Within PBEsol, sodium nitrite (NaNO2) [Imm2] (applied [001]–[100] shear of +3%) is found to have a ⟨dNN⟩ of 1.565 angstrom, a d_min(O–first shell) of 1.267 angstrom and a maximum distance from O to its first-shell neighbors of 1.267 angstrom.